| Crystal | Theory | Formation energy [eV/atom] |
|---|---|---|
| tetragonal zircon bismuth vanadate | r2SCAN+D4 | -2.16 |